DFT results

r2SCAN ΔSCF on r2SCAN+rVV10 geometries run on fluorinated wurtzite ZnO(101̄0) (F coverage 11.9 nm⁻²), surface Zn atom (bonded to 2 O and 2 F, and to F of the adsorbate; 2.7 Å below the adsorbate-free surface's top heavy atom) beside reacted XeF2 (split into FXe (on O) and F (on Zn)), coverage 0.75 per nm² (remark: its lab check passed, but had no case like this; the surface is metastable, as it has a lower form; its calibration, in a metal, may not carry over; other products may be lower) finished: Zn 2p3/2 core-level binding energy (CLBE, from the surface's pre-adsorption vacuum level, aligned to one measured peak) = 1028.60 eV